Computed values

Compound; Symmetry; System; Functional; Remark; Result; experiment
SiC; P3m1, no. 156; -; GFN1-xTB (tight binding); -; "isotropic shear modulus μ (Hill approximation) 135.3 GPa; VRH-averaged elastic modulus E 332.4 GPa; C11 403.1 GPa; C12 120.6 GPa; C13 83.95 GPa"; "SiC (phase not stated): shear modulus 192 GPa; SiC (α, P63mc): Young's modulus 490 GPa (single crystal, whisker, tensile modulus along whisker axis)"
FeB3N4; P-6m2; at 1.5 GPa; GFN1-xTB (tight binding); -; density of states within about 0.2 eV of the Fermi energy 0.139 states/eV per atom; -
Hg3SeTe2; I-4m2; -; PBEsol; -; "volumetric mass density 7.919 g/cm^3; nearest-neighbor distance averaged over all atoms 2.752 Å; unit cell dimension a 4.545 Å; mean distance between the mercury site and the 4 closest atoms 2.771 Å"; -
LiZnN; P4̄3m, no. 215; -; LDA; -; average electron effective mass 0.19 m_e; -
Pb₂SSe; Imma, no. 74; -; PET-MAD-S 1.6 (machine-learned potential); -; formation enthalpy -0.69 eV atom⁻¹; -
2H delafossite CuInO₂; -; biaxial ε_∥ = -1.6%, (112̄0) plane; PBE; -; calculated E_gap 0.34 eV; -
PbSi4C7; P-6; at 2 GPa; HSE06@PBE; -; calculated E_gap 0.80 eV; -
PbSrTi₂O₆; Amm2, no. 38; -; GW (G0W0@PBE); -; calculated E_gap 3.92 eV; Pb0.5Sr0.5TiO3 (alloy): optical gap 3.55 eV (film)
NbTiSi4; F222; -; PBE; -; density of states within about 0.2 eV of the Fermi energy 0.259 states/eV per atom; -
B2 CoAl; Pm3̄m, no. 221; +3% [111] uniaxial strain; SevenNet-0 (machine-learned potential); -; "strain energy per atom 7.691 meV per atom; axial stress under uniaxial loading (tensile positive) 6.490 GPa"; -
rocksalt InAs; -; -; PBEsol; -; "volumetric mass density 6.974 g/cm^3; nearest-neighbor distance averaged over all atoms 2.827 Å; unit cell dimension a 5.654 Å; mean distance between the arsenic site and the 6 closest atoms 2.827 Å"; InAs (cubic, F-43m): density 5.667 g/cm³ (300 K)
LaLuAl2O6; I-42m; -2% biaxial strain in the (001) plane; PBEsol; -; "unit cell dimension a 5.125 Å; cell length c 7.620 Å; volumetric mass density 7.696 g/cm^3; nearest-neighbor distance averaged over all atoms 1.972 Å; smallest first-neighbour distance of lutetium 2.252 Å; longest Lu bond length in the first coordination shell 2.252 Å"; -
high quartz (SiO₂); -; uniaxial ε_[11̄00] = -3.6%, ε_⊥ = 0; SevenNet-0 (machine-learned potential); -; "strain energy per atom 10.89 meV per atom; axial stress under uniaxial loading (tensile positive) -6.886 GPa"; -
Pt2CuAl; P4/mmm; -1.5% uniaxial strain along [110]; WC; -; "density of states within about 0.2 eV of the Fermi energy 0.189 states/eV per atom; mean magnitude of the group velocity on the Fermi surface 5.782 10⁵ m/s"; -
LaZn2AlAs; P4/nmm; on the lattice of LaZn2InAs; WC; -; density of states within about 0.2 eV of the Fermi energy 0.357 states/eV per atom; -
Sn₂GeSiO₈; Pm, no. 6; -; PBEsol; -; mean atomic volume 10.4 Å^3/atom; -
InBAsSb; R3m, no. 160; -; PBE+D3(BJ); -; mean atomic volume 23.3 Å^3/atom; -
Ga₆AlInP₈; Pm, no. 6; +1.6% [010] uniaxial strain; PBE; -; "hole conductivity effective mass (directional harmonic mean) 0.215 m_e; strain energy per atom 2.045 meV per atom; axial stress under uniaxial loading (tensile positive) 1.893 GPa"; -
BiSb₃Te₆; -; 2D slab, biaxially strained in plane by +1%; HSE06@PBE; doubtful: the k-points may have missed a band edge, or a crossing of bands; calculated E_gap 1.07 eV; -
CrPS₄; -; 2D slab; HSE06; -; ionization potential (IP) 6.59 eV; -
CdBeSSe; Pmm2, no. 25; -; PBEsol; -; average electron effective mass 0.18 m_e; -
ScGaAl₂O₆; R3, no. 146; biaxial ε_∥ = +3%, (0001) plane; PBE; -; lowest zone-center optical phonon frequency (negative if imaginary) 174.2 cm-1; -
Mg₃ZnO₄; Cmmm, no. 65; -1.6% [010] uniaxial strain; PBEsol; without LO-TO splitting; maximum zone-center phonon frequency (no LO-TO splitting) 557 cm-1; -
Cu3Au-type NaPb₃; -; -; PET-MAD-S 1.6 (machine-learned potential); -; formation enthalpy -0.16 eV atom⁻¹; -